{"compound": "MnPt2AsF3", "space_group": "No. 2", "method": "r²SCAN+rVV10", "maximum local moment m_max [μ_B]": 4.12, "J_s [T]": 0.00, "magnitude of the spin polarisation of the Fermi-level density of states [%]": 0.00, "ferromagnetic stabilization energy relative to the lowest competing magnetic order [meV per magnetic atom]": -9}